## In<sub>2</sub>AlP<sub>3</sub> in P3m1, (11-20) surface plane, 8.2 Å film
PBEsol+D3 results
ionization energy: 5.37 eV

## TiHfCN in P4/mmm
DFT (PBEsol) results
average DOS within approximately ±0.2 eV of the Fermi level: 0.310 states/eV per atom
average band velocity magnitude at E<sub>F</sub>: 6.456 10⁵ m/s

## Hf2ZrTiO8 in Pm, neutral Hf vacancy (site 1 of 2), 24-atom cell, from the pure elements
DFT (PBEsol) results
remark: doubtful: it includes the strain energy of another functional's geometry
defect formation energy: 16.47 eV

## BP in P6<sub>3</sub>/mmc, two-dimensional structure, 2 layers
hybrid DFT (HSE06) results
ionization energy: 5.52 eV